First-principles data

alpha-quartz SiO2 (P3_221, #154), arsenic-carbon pair (As(Si)–C(Si)), charge 0, spin 1/2, about C1 symmetry, nucleus: O with 1 C at 1.38 Å and 1 As at 1.90 Å, 1.9 Å from the atom with the most spin
functional: r²SCAN on HSE06 geometries
remark: this charge is never the stable one; in a test radical the isotropic part was over 25% off the all-electron value
¹⁷O A_iso: -107 MHz
A_dip(¹⁷O) (A∥ = A_iso + 2A_dip): -49.5 MHz

baddeleyite-type HfO2, lanthanum-vacancy pair (La(Hf)–V(O)), charge -2, spin 1/2, on the O site with 3 Hf at a mean 2.08 Å, about C1 symmetry, nucleus: O with 4 Hf at 2.15 to 2.31 Å, 3.96 Å from the atom with the most spin
functional: HSE
¹⁷O A_iso: -7.78 MHz
A_dip(¹⁷O) (A∥ = A_iso + 2A_dip): -1.94 MHz
¹⁷O quadrupolar coupling constant CQ: -0.86 MHz
quadrupole asymmetry parameter: 0.79
atomic spin population (Voronoi partitioning): 0.026 electrons
net s-electron spin within the atom's projector augmented-wave sphere: 0.001 electrons